First-principles data

r²SCAN predicts that SrCaSc₂O₅ (No. 19) has a formation energy from the elements of -3.5 eV per atom. r²SCAN gives Sr2IrSiSe6 (P-1) a volume per atom of 26 Å³/atom. rev-vdW-DF2 predicts that ZrNbFe₄Sn₂ (No. 123) has a calculated density of 9.12 g cm⁻³, a formation energy with respect to competing phases of 46 meV per atom and a total DOS at the Fermi energy of 0.49 per eV per atom. r²SCAN gives Ba₂SrFeN₃ (No. 11) a largest atom-resolved magnetic moment of 2.05 μ_B, a magnetisation μ0M of 0.00 T and an E(lowest non-FM order) − E(FM) of -14 meV per magnetic atom. r²SCAN predicts that Cu₃InO₃ (No. 167) has a calculated density of 6.43 g cm⁻³, a formation energy with respect to competing phases of 194 meV per atom and a cohesive energy (E_coh) of 4.03 eV per atom. r²SCAN gives Ca2RhSi (Pmc21) (remark: the magnetic order is undecided) a net spin moment of 0.0 μB per atom. r2SCAN+U predicts that Li₄Mn₈Fe₃AlO₁₆ (No. 115) has a volume per atom of 12 Å³/atom. r²SCAN predicts that Zr7Mn2Ru2AlO2 (Imm2) has a calculated band gap of 0.0 eV. r2SCAN+rVV10 gives La₂FeRhTe₆ (No. 11) a formation energy from the elements of -1.0 eV per atom. r²SCAN gives Y₃MoN₅ (No. 57) a calculated density of 4.96 g cm⁻³, a formation energy with respect to competing phases of 123 meV per atom and a cohesive energy (E_coh) of 6.03 eV per atom. PBE0 predicts that BaLaCu₂O₄ (No. 51) has a largest atom-resolved magnetic moment of 0.68 μ_B, a magnetisation μ0M of 0.00 T and an E(lowest non-FM order) − E(FM) of -188 meV per magnetic atom. r²SCAN gives Cs₂Au₂Sn (No. 141) a calculated density of 6.76 g cm⁻³, a formation energy with respect to competing phases of 84 meV per atom and a cohesive energy (E_coh) of 2.62 eV per atom. r²SCAN predicts that ZrNb3Fe4Sb4 (P-43m) has a compression modulus of 154 GPa. r²SCAN gives Na₂Mg₃Pb₂ (No. 72) a shear elastic modulus of 21 GPa and a Young's modulus (Y) of 52 GPa. r2SCAN+rVV10 predicts that ZrAs₂O₅ (No. 12) has a net spin moment of 0.0 μB per atom. r2SCAN+rVV10 gives Bi₃NbO₅ (No. 31) a formation energy from the elements of -1.7 eV per atom. r²SCAN predicts that ZrTa₄Mn₅ (No. 166) has a formation energy from the elements of -0.1 eV per atom. the learned potential PET-MAD, at its own relaxed structure and not DFT's gives InHfPSe₆ (No. 14) a volume V after geometry optimisation with a machine-learned force field of 29.85 Å³/atom, a MLIP formation energy (MLIP-relaxed structures) of -0.593 eV per atom and a formation energy with respect to competing phases, with relaxations and energies from the same ML interatomic potential of 172 meV per atom. r²SCAN predicts that Ca₃Zr₄As₃ (No. 12) has a formation energy from the elements of -0.9 eV per atom. r2SCAN+rVV10 gives Tl₃GaSb₄ (No. 215) a net spin moment of 0.0 μB per atom. r²SCAN gives Y₂CuHfO₆ (No. 60) a net spin moment of 0.0 μB per atom. r²SCAN predicts that TiNi5Ge (Cm) has a calculated density of 8.59 g cm⁻³, a formation energy with respect to competing phases of 67 meV per atom, a cohesive energy (E_coh) of 4.87 eV per atom and a total DOS at the Fermi energy of 0.70 per eV per atom. r2SCAN+rVV10 gives CdZnSn2Sb4 (I-4m2) a calculated band gap of 0.0 eV. r2SCAN+U gives NiFeHfO₅ (No. 9) a largest atom-resolved magnetic moment of 3.41 μ_B, a magnetisation μ0M of 0.00 T and an E(lowest non-FM order) − E(FM) of -28 meV per magnetic atom. r²SCAN predicts that Ca₅Nb₃O₁₂ (No. 14) has a formation energy from the elements of -3.2 eV per atom. PBEsol+DMFT at 600 K with a fixed double counting, paramagnetic gives Ti6Mn6Fe3Ga2Si (P-3m1) (double counting: fixed, bands: pbesol, kelvin: 600) a charge gap of the paramagnetic DMFT solution of 0.0 eV, a correlation-induced mass enhancement calculated with DMFT of 2.38, a DMFT Sommerfeld coefficient per mole of formula units of 174.0 mJ/(mol K²), a largest PM-state long-lived site magnetic moment along one axis calculated with DMFT of 1.14 μ_B and a largest DMFT instantaneous local moment m_inst along the spin quantisation axis of 2.25 μ_B. r²SCAN predicts that Mg₃N₂ (No. 166) has a calculated band gap of 0.4 eV. Experimentally, Mg3N2 (anti-bixbyite, Ia-3) has a band gap of 2.8 eV. r2SCAN+U gives CoGaNbO₆ (No. 2) (remark: the magnetic order is undecided) a net spin moment of 0.1 μB per atom. r²SCAN gives HfGa (No. 63) (no spin) a calculated density of 11.16 g cm⁻³, a cohesive energy (E_coh) of 5.20 eV per atom and a total DOS at the Fermi energy of 0.454 per eV per atom. HSE predicts that Ra₄BaThNb₂O₁₂ (No. 12) (no spin) has a calculated band gap of 4.7 eV. r²SCAN predicts that Ta2ReOs3Al2 (Pn-3m) has a shear elastic modulus of 139 GPa and a Young's modulus (Y) of 358 GPa. r²SCAN predicts that orthorhombic MnGeN₂ has a compression modulus of 167 GPa.